Formula & System & Method & Remark & Removal energy at the easiest site found, with any ligands taken from the surface [eV] \\
\hline
Si0.5Ge0.5(100), with OH on each dimer's Si and H on its Ge, on alternate sides of the row, after replacing 3.3 OH per nm² by F & removal of one surface atom as GeF4(g), 1.23 nm² supercell & RPBE//r2SCAN+rVV10 & not checked against measurements; an upper bound; one random arrangement of the alloy & 8.05 \\
initially unpassivated copper (110) surface with fluorine adsorbed to an areal density of 1.4 atoms/nm² & removal of one surface atom as Cu(g), 0.72 nm² supercell & RPBE//r2SCAN+rVV10 & not checked against measurements; an upper bound & 3.43 \\
Si(111), with one H on each top Si atom, after adsorbing 5.2 H per nm² & removal of one surface atom as SiH4(g), 1.15 nm² cell & r2SCAN+rVV10 & not checked against measurements; a rebuilt layer, which a real surface needn't reach; an upper bound & 2.44 \\
HCl-dosed β-Si$_3$N$_4$(0001) with 6.0 nm⁻² NH$_2$ and 6.0 nm⁻² NH, at HCl coverage 5.3 nm⁻² & removal of one surface atom as NH3(g), 1.50 nm² supercell & r2SCAN+rVV10 & not checked against measurements; an upper bound & 1.08 \\
initially unpassivated ruthenium (0001) surface with chlorine adsorbed to an areal density of 15.9 atoms/nm² & removal of one surface atom as RuCl3(g), 0.76 nm² supercell & RPBE//r2SCAN+rVV10 & not checked against measurements; a rebuilt layer, which a real surface needn't reach; an upper bound & 0.05 \\
(111)-oriented bixbyite In$_2$O$_3$ fluorinated to 3.4 bridging F per nm² and then covered with 3.4 adsorbed HF per nm² & removal of one surface atom as H2O(g), 1.78 nm² supercell & rev-vdW-DF2//r2SCAN+rVV10 & not checked against measurements; a rebuilt layer, which a real surface needn't reach; an upper bound & 1.22 \\
4H-SiC(0001), with one H on each top Si atom, after replacing 9.2 H per nm² by F & removal of one surface atom as SiF4(g), 0.98 nm² supercell & r2SCAN+rVV10 & not checked against measurements; a rebuilt layer, which a real surface needn't reach; an upper bound; on the hexagonally stacked one of this polytype's two terraces & 9.17 \\
hydroxylated (111) surface of MgO bearing 13.1 bridging OH groups per nm², following uptake of 6.6 HF molecules per nm² & removal of one surface atom as MgF2(g), 0.92 nm² supercell & rev-vdW-DF2//r2SCAN+rVV10 & not checked against measurements; a rebuilt layer, which a real surface needn't reach; an upper bound & 5.31 \\
Ge(100)-p(2×2) + 7.8 H/nm², adsorbed on the bare buckled-dimer surface & removal of one surface atom as GeH2(g), 1.28 nm² supercell & HSE06//r2SCAN+rVV10 & not checked against measurements; a rebuilt layer, which a real surface needn't reach; an upper bound & 3.72 \\
originally bare (0001) face of alpha-Al$_2$O$_3$ after uptake of 10.2 HBr molecules per square nanometer & removal of one surface atom as AlBr3(g), 1.37 nm² supercell & r2SCAN+rVV10 & not checked against measurements; a rebuilt layer, which a real surface needn't reach; an upper bound & 1.28 \\
rearranged form of bare C54-TiSi2(001), after adsorbing 15.3 Cl per nm² & removal of one surface atom as SiCl4(g), 1.57 nm² cell & rev-vdW-DF2//r2SCAN+rVV10 & not checked against measurements; a rebuilt layer, which a real surface needn't reach; an upper bound & 0.60 \\
initially bare Mo(110), after adsorbing 28.6 H per nm² & removal of one surface atom as MoH2(g), 0.84 nm² cell & rev-vdW-DF2//r2SCAN+rVV10 & not checked against measurements; a rebuilt layer, which a real surface needn't reach; an upper bound & 6.13 \\
hydroxylated monoclinic ZrO2(-111), with 4.5 bridging OH per nm², after adsorbing 3.0 HF per nm² & removal of one surface atom as H2O(g), 1.33 nm² cell & HSE06//r2SCAN+rVV10 & not checked against measurements; a rebuilt layer, which a real surface needn't reach; an upper bound & 0.92 \\
initially unpassivated platinum (111) surface with bromine adsorbed to an areal density of 7.5 atoms/nm² & removal of one surface atom as PtBr(g), 0.80 nm² supercell & rev-vdW-DF2//r2SCAN+rVV10 & not checked against measurements; a rebuilt layer, which a real surface needn't reach; an upper bound & 4.43 \\
initially unpassivated silver (111) surface with iodine adsorbed to an areal density of 3.5 atoms/nm² & removal of one surface atom as AgI(g), 0.86 nm² supercell & RPBE//r2SCAN+rVV10 & not checked against measurements; an upper bound & 1.92 \\
initially bare GaAs(110), after adsorbing 4.4 HF per nm² & removal of one surface atom as AsF3(g), 1.35 nm² cell & r2SCAN+rVV10 & not checked against measurements; an upper bound & 5.14 \\
fluorinated rutile SnO$_2$(110) with 4.7 terminal F/nm² and 4.7 bridging F/nm², plus 1.6 adsorbed HF/nm² & removal of one surface atom as SnF4(g), 1.29 nm² supercell & rev-vdW-DF2//r2SCAN+rVV10 & not checked against measurements; an upper bound; sensitive to the slab's thickness & 3.23 \\
F/NiSi(010) (coverage 14.2 atoms nm⁻², clean starting surface, Pnma cell with b shortest) & removal of one surface atom as SiF4(g), 1.13 nm² supercell & RPBE//r2SCAN+rVV10 & not checked against measurements; a rebuilt layer, which a real surface needn't reach; an upper bound; the starting surface has a lower form & -0.07 \\
initially unpassivated InP(110) with fluorine adsorbed to an areal density of 12.2 atoms/nm² & removal of one surface atom as In(g), 1.47 nm² supercell & rev-vdW-DF2//r2SCAN+rVV10 & not checked against measurements; a rebuilt layer, which a real surface needn't reach; an upper bound & 4.30 \\
GaN(0001) with every outermost Ga singly capped (OH:H$_2$O = 3:1), after adsorptive uptake of 7.6 HCl nm⁻² & removal of one surface atom as NH3(g), 1.05 nm² supercell & RPBE//r2SCAN+rVV10 & not checked against measurements; a rebuilt layer, which a real surface needn't reach; an upper bound; the polar slab has an unscreened field; the starting surface has a lower form & 1.52 \\
initially unpassivated aluminum (100) surface with chlorine adsorbed to an areal density of 3.1 atoms/nm² & removal of one surface atom as AlCl3(g), 1.27 nm² supercell & RPBE//r2SCAN+rVV10 & not checked against measurements; a rebuilt layer, which a real surface needn't reach; an upper bound & 0.72 \\
rearranged fluorinated wurtzite ZnO(10$\bar{1}$0) with surface F, after HF adsorption to a coverage of 4.5 nm⁻² & removal of one surface atom as ZnF2(g), 1.34 nm² supercell & HSE06//r2SCAN+rVV10 & not checked against measurements; a rebuilt layer, which a real surface needn't reach; an upper bound & 1.90 \\
initially bare TiN(100) with 1.4 N per nm² removed and 3 F put in place of each & removal of one surface atom as NF3(g), 0.71 nm² supercell & RPBE//r2SCAN+rVV10 & not checked against measurements; an upper bound & 13.85 \\
a-HfO$_2$ surface after ligand exchange of 5.0 OH/nm² by Br, starting from 6.7 OH/nm² & removal of one surface atom as HfBr4(g), 1.20 nm² supercell & r2SCAN+rVV10 & not checked against measurements; a rebuilt layer, which a real surface needn't reach; an upper bound; one patch of a glass that a learned potential made & 6.95 \\